{"formula": "Lu7RhGe4O20", "sg": "P1", "xc": "r²SCAN", "magnetization M [Bohr magnetons per atom]": 0.00}
{"formula": "TlSbTe2", "sg": "R-3m", "xc": "r2SCAN+rVV10", "magnetization M [Bohr magnetons per atom]": 0.00}
{"formula": "LiZn3InS5", "sg": "P1", "xc": "r²SCAN", "magnetization M [Bohr magnetons per atom]": 0.00}
{"formula": "HfRh6Ga5", "sg": "Cmmm", "xc": "r²SCAN", "magnetization M [Bohr magnetons per atom]": 0.00}
{"formula": "W3TeS5", "sg": "C2/m", "xc": "r²SCAN", "magnetization M [Bohr magnetons per atom]": 0.00}
{"formula": "ordered GaGe0.5Si0.5Te", "sg": "R3m", "xc": "r2SCAN+rVV10", "magnetization M [Bohr magnetons per atom]": 0.00}
{"formula": "NiAl2", "sg": "Fm-3m", "xc": "r²SCAN", "magnetization M [Bohr magnetons per atom]": 0.00}
{"formula": "SiS2", "sg": "C2/c", "xc": "r²SCAN", "magnetization M [Bohr magnetons per atom]": 0.00}
{"formula": "NiCr2Si2O8", "sg": "P2_1/c", "xc": "r2SCAN+U", "magnetization M [Bohr magnetons per atom]": 0.00}
{"formula": "Ac6AsS5", "sg": "P4/mmm", "xc": "r²SCAN", "magnetization M [Bohr magnetons per atom]": 0.00}
{"formula": "BiBTeO5", "sg": "P-1", "xc": "r²SCAN", "magnetization M [Bohr magnetons per atom]": 0.00}
{"formula": "MoCoB4", "sg": "Pmma", "xc": "r²SCAN", "magnetization M [Bohr magnetons per atom]": 0.00}